Within r2SCAN+rVV10, a neutral vacancy on the tellurium sublattice in tetragonal Hg$_{3}$Na$_{16}$Te$_{8}$ (I4/mmm) (tellurium chemical potential at its upper limit) is found to have a ΔE$_{f}$ of 3.67 eV.
A neutral vacancy on the oxygen sublattice in trigonal K$_{2}$SnAs$_{2}$O$_{8}$ (P-3) (oxygen chemical potential at its upper limit) was studied in r²SCAN, where its ΔE$_{f}$ equals 2.62 eV.
A neutral vacancy on the silver sublattice in tetragonal HgMgAgTlS$_{4}$ (I-4) (silver chemical potential at its upper limit) was studied in r²SCAN, where its ΔE$_{f}$ equals 1.41 eV.
A neutral N vacancy in Si9O4N6 (P21) (N-rich) was studied in r²SCAN, where its ΔE$_{f}$ equals 5.73 eV.
A neutral vacancy on the nitrogen sublattice in rhombohedral Hf$_{2}$CN (R-3m) (nitrogen chemical potential at its upper limit) was studied in r²SCAN, where its ΔE$_{f}$ equals 3.61 eV.
A neutral vacancy on the sulfur sublattice in rhombohedral Bi$_{2}$Ca$_{4}$S$_{7}$ (R-3m) (sulfur chemical potential at its upper limit) was studied in HSE06+D3, where its ΔE$_{f}$ equals 2.05 eV.
A neutral vacancy on the indium sublattice in orthorhombic InNaGe$_{2}$ (C222$_{1}$) (indium chemical potential at its upper limit) was studied in r2SCAN+rVV10, where its ΔE$_{f}$ equals 2.49 eV.
Within r²SCAN, a neutral vacancy on the oxygen sublattice in cubic WScBa$_{2}$O$_{6}$ (Fm-3m) (oxygen chemical potential at its upper limit) is found to have a ΔE$_{f}$ of 6.56 eV.